1. bare CoSi2(111), ending in a Si-Co-Si trilayer, C atom (in C2F3O; bonded to 3 F and C) of reacted CF3COOH (split into OH (on Co and Si) and C2F3O (on Co and Si)), coverage 0.91 per nm²: r²SCAN ΔSCF on r²SCAN+rVV10 geometries (remark: not checked against measurements; other products may be lower) ΔBE(C 1s) vs. C bonded to 3 F and C in CF3COOH(g) after adding Φ of the adsorbate-free surface -2.58 eV, C 1s core-level shift in the initial-state approximation (referenced to C bonded to 3 F and C in gas-phase CF3COOH, with the pre-adsorption work function added) 0.09 eV, final-state contribution to the C 1s core-level shift relative to C bonded to 3 F and C in gas-phase CF3COOH after adding the work function of the adsorbate-free surface -2.67 eV